DFT results

| formula | symmetry | case | functional | remark | result |
|---|---|---|---|---|---|
| bare Ir(111) | - | reaction Ti(NMe2)3* → Ti(NMe2)2* + NMe2* (further dissociation; following Ti(NMe2)4 → Ti(NMe2)3* + NMe2*; the grafted Ti is bonded to three Ir of the surface), 1.02 nm² cell | transition-state theory on r²SCAN+rVV10 | not checked against measurements | log10 of the rate constant of crossing the barrier in s⁻¹ (100 °C) -1.1; log10 of the rate constant of crossing the barrier in s⁻¹ (200 °C) 1.9; log10 of the rate constant of crossing the barrier in s⁻¹ (300 °C) 3.8; log10 of the rate constant of crossing the barrier in s⁻¹ (400 °C) 5.2 |
| amorphous SiO2 with 4.1 OH per nm² | - | reaction O-H* + AlMe2(OiPr) → O-AlMe(OiPr)* + CH4 (AlMe2(OiPr) = isopropoxodimethylaluminium) at a full inhibitor layer of (dimethylamino)trimethylsilane (bound by SiMe3(NMe2) + H* → SiC3H9* + C2H7N; 2.8 per nm²), less one molecule per cell,, 1.45 nm² cell, gas at 10 Pa | transition-state theory on r²SCAN+rVV10 | not checked against measurements; an unconfirmed saddle; one patch of a glass that a learned potential made; the slab has a lower form; with estimated vibrations | log10 of the prefactor of the reaction from the adsorbed state in s⁻¹ (250 °C) 13.1; log10 of the rate constant of the reaction from the adsorbed state in s⁻¹ (250 °C) 6.9 |
| diamond cubic Si | Fd-3m | interstitial N next to interstitial N, charge 0, atom: Si with 2 N at 1.73 to 1.76 Å and 3 Si at 2.31 to 2.48 Å, 1.7 Å from the defect | HSE06 ΔSCF on r²SCAN geometries | such values missed their lab check; one k-point can split like atoms by about 0.3 eV; the frozen core may make Si's shifts 10 to 20% too large; r2SCAN's shift here is within 25% of that measured for like bonds | core-level Si 2p binding-energy shift (relative to the perfect crystal) 0.88 eV |
| the gas-phase protolysis SiH2Cl2 + HCOOH → SiHCl2OCHO + H2 | - | - | ωB97X-D3(BJ) | - | reaction entropy at 298 K and 1 bar -38.4 J/(mol K); zero-point contribution to the reaction enthalpy -19.2 kJ/mol |
| the gas-phase dissociation TaH2Cl3⁺ (rearranged) → TaH2Cl2 + Cl⁺ | - | - | ωB97M-V//ωB97X-D3(BJ) | not checked against measurements | dissociation energy at 0 K 8.61 eV |
| OH-terminated amorphous InGaZnO4 (6.9 OH nm⁻²) | - | C atom (in CH4GaO; bonded to 3 H and Ga) of the adsorbed product of the step O-GaMe2* + H2O → O-GaMe(OH)* + CH4 (earlier: GaMe3 binds at O-H and loses Me as CH4), coverage 0.86 per nm² | r²SCAN ΔSCF on r²SCAN+rVV10 geometries | not checked against measurements; one small patch, and a learned potential made the glass; the surface is metastable, as it has a lower form; the product may have lower forms | core-level C 1s binding-energy shift (relative to C bonded to 3 H and Ga in gaseous GaMe3) -0.12 eV; initial-state part of the C 1s shift (relative to C bonded to 3 H and Ga in gaseous GaMe3) 0.74 eV; final-state (screening) part of the C 1s shift (relative to C bonded to 3 H and Ga in gaseous GaMe3) -0.86 eV |
| single F-for-Ir substitution 3.5 Å under the terminating Si plane of IrSi(011) | - | axes b < a < c, F relaxes off the site | r²SCAN+rVV10 on rescaled rev-vdW-DF2 geometries | the same calculation in rev-vdW-DF2 missed its lab check on pure metals | substitution energy (F taken from gaseous HF minus ½ H2, Ir returned to solid Ir) 2.47 eV |
| gaseous GaMe(hfac) | - | name: (hexafluoroacetylacetonato)(methyl)gallium | binary-encounter-Bethe (BEB) theory on Hartree-Fock orbitals with an ωB97M-V threshold | not checked against measurements | total electron-impact ionization cross section at 8 eV 0.0908 Å²; total electron-impact ionization cross section at 10 eV 0.306 Å²; total electron-impact ionization cross section at 12 eV 0.526 Å²; total electron-impact ionization cross section at 15 eV 1.16 Å²; total electron-impact ionization cross section at 20 eV 3.53 Å²; total electron-impact ionization cross section at 30 eV 9.54 Å² |
| baddeleyite (zirconium oxide) | - | Ge_{Zr} center, charge -1, spin 1/2, about C1 symmetry, nucleus: Zr with 7 O at 2.04 to 2.28 Å, 3.65 Å from the atom with the most spin | r²SCAN on HSE06 geometries | this charge is never the stable one; the isotropic part lacks core polarization; in a test radical the isotropic part was over 25% off the all-electron value | axial ⁹¹Zr hyperfine coupling b (A∥ = a + 2b) -1.39 MHz |
| 4H-carborundum | - | W_{Si} center, 4H polytype, charge -1, spin 3/2, on the hexagonal site of Si, about C3v symmetry, nucleus: Si with 4 C at 1.85 to 1.90 Å, 3.13 Å from the atom with the most spin, mean of 3 alike | HSE06 hybrid DFT | the isotropic part lacks core polarization | principal ²⁹Si hyperfine value (smallest in size) -7.06 MHz; principal ²⁹Si hyperfine value (middle in size) -7.10 MHz; principal ²⁹Si hyperfine value (largest in size) -9.07 MHz |
| isolated Cu⁰–Cd⁰ atom pair | - | lowest electronic state found, relative to the separate atoms | scalar-relativistic ωB97M-V | not checked against measurements | interaction energy (1.3 Å apart) 40.97 eV; interaction energy (1.4 Å apart) 26.06 eV; interaction energy (1.5 Å apart) 16.52 eV; interaction energy (1.6 Å apart) 10.37 eV; interaction energy (1.8 Å apart) 3.786 eV; interaction energy (2 Å apart) 1.016 eV |
| CH2CCH2 on Mo/N-terminated β-Mo2N(001) | - | - | optB88-vdW//rev-vdW-DF2 | the same calculation in rev-vdW-DF2 missed its lab check | adsorption energy (negative if bound) -2.89 eV; formation energy (against CH4(g) and H2(g)) 1.76 eV |
| scission of surface-bound CHNH2 into surface-bound NH2 and CH on Ru(10-15) | - | - | rev-vdW-DF2 | this method missed its lab check | activation barrier from the adsorbed reactant 0.96 eV |
| GaN (gallium mononitride) | - | Ge_{N} center, net spin 3 μB at charge +2 and 2 μB at charge +1, in a metastable form at charge +1 | r2SCAN meta-GGA | the carrier changes its orbital on the way; from an extrapolated curve; such barriers missed their lab check, and real ones can be far lower | classical capture barrier from the configuration-coordinate curves (electron capture at charge +2) 0.95 eV |
| free-standing HfO2 slab (parent phase: monoclinic P21/c, orientation: (011), cation layers: 8) | - | with 1 × (O replaced by 2 Cl) on each face per 37 Å² cell | r²SCAN+rVV10 | not checked against measurements | surface energy (mean of both faces, relative to the crystal and free HCl and H2O at 0 K) 0.7 J/m2; energy relative to the bulk monoclinic (P21/c) phase and free HCl and H2O at 0 K 206.6 meV per cation; energy change from the bare film (per O replaced by 2 Cl, taking up HCl and giving off H2O, negative if favorable) -2.962 eV; magnitude of the difference between its faces' vacuum levels 0.00 eV; change in ionisation energy from the bare film (from the bulk band edge, mean of both faces) 2.41 eV |
| CdTe | F-43m | Fe on Cd's site at the intrinsic stacking fault on (111), charge +1 | PBEsol on r²SCAN geometries | not checked against measurements | segregation energy (on the site nearest the fault plane, negative if bound, from the side of the polar fault on which the guest's energy is lower) 0.004 eV; segregation energy (on the lowest site near the fault, negative if bound, from the side of the polar fault on which the guest's energy is lower) 0.005 eV |
| gas-phase conversion of MoOF4 to MoOClF3 via protonolysis by HCl with release of HF | - | - | transition-state theory with Eckart tunneling on ωB97M-V//ωB97X-D3(BJ) | this method missed its lab check on rates; part of the path wasn't followed, so the barrier may be higher | log10 of the reaction probability per collision (100 °C, high-pressure limit) -10.8; log10 of the reaction probability per collision (200 °C, high-pressure limit) -9.4; log10 of the reaction probability per collision (300 °C, high-pressure limit) -8.4; log10 of the reaction probability per collision (400 °C, high-pressure limit) -7.7 |
| clean Si0.5Ge0.5(001)-(2×1) surface | - | reaction SiH4(g) → SiH3* + H* (dissociative adsorption) at the two atoms of one dimer (bare Si and bare Si), 2.46 nm² cell | HSE06-D3(BJ)//r²SCAN+rVV10 | not checked against measurements; one random arrangement of the alloy | adsorption energy before reaction (negative if bound) -0.63 eV; reaction energy (from the separated reactants to the product) -2.25 eV |
| wurtzite-structure Al0.67Sc0.33N with 12.5% of its cation sites occupied by La | - | stress-free, one quasi-random Al26Sc16La6N48 cell | r²SCAN+rVV10 | - | longitudinal sound speed along c at open circuit 7.75 km/s |
| amorphous Ta2O5 with 4.7 OH per nm² | - | reaction O-[C5H13O2Si]* + Hf(NMe2)4 → O-Hf(NMe2)3* + [C5H13O2Si]NMe2 (Hf(NMe2)4 = tetrakis(dimethylamido)hafnium) at a full inhibitor layer of trimethoxy(propyl)silane (bound by Si(nPr)(OMe)3 + H* → SiC5H13O2* + CH4O; 1.6 per nm²), 1.27 nm² cell | rev-vdW-DF2//r²SCAN+rVV10 | not checked against measurements; one patch of a glass that a learned potential made; other bonds change too; the slab has a lower form | reaction energy (from the separated reactants to the adsorbed products) -0.31 eV |
| wurtzite GaN co-doped with Mg (16.7% of cation sites) and Si (16.7% of cation sites) | - | (0001) film at 0% biaxial strain, one quasi-random Ga32Mg8Si8N48 cell, single domain | r2SCAN meta-GGA | not checked against measurements | elastic constant C11 341 GPa; elastic constant C12 126 GPa; elastic constant C13 96 GPa; elastic constant C33 356 GPa; elastic constant C44 95 GPa |
| Sc-doped monoclinic HfO2 (P21/c) with Sc on 12.5% of cation sites and charge-compensating vacancies on 3.12% of O sites | - | clamped to the polar phase's (001) plane at -2% biaxial strain, in its own lowest orientation, one quasi-random Hf28Sc4O62 cell | r2SCAN meta-GGA | not checked against measurements | shortest edge of the pseudocubic cell 4.940 Å; middle edge of the pseudocubic cell 5.116 Å; longest edge of the pseudocubic cell 5.369 Å |
| In-doped monoclinic ZrO2 (P21/c) with In on 6.25% of cation sites and charge-compensating vacancies on 1.56% of O sites | - | clamped to the polar phase's (111) plane at +2% biaxial strain, in its own lowest orientation, one quasi-random Zr30In2O63 cell | r²SCAN+rVV10 | - | effective coordination number of In 6.0; mean bond length of In 2.172 Å; effective coordination number of Zr 6.6; mean bond length of Zr 2.138 Å; effective coordination number of O 3.4; mean bond length of O 2.136 Å |
| third transition state in the aqueous cleavage of the Si-O bond of Si(CH2Cl)(OH)2-OSiH3 (a cluster model of a low-k film or a silane's monolayer) by water | - | 3 further explicit waters, in pure water, associative path; at this point: Si-O breaks | B3LYP-D4/C-PCM | - | Si-O distance (bond to the leaving group) 2.267 Å; magnitude of the imaginary frequency 131 cm-1 |